| compound | method | computed VBM–CBM gap [eV] |
|---|---|---|
| double perovskite Ba2LuSbO6 | PBEsol | 3.60 |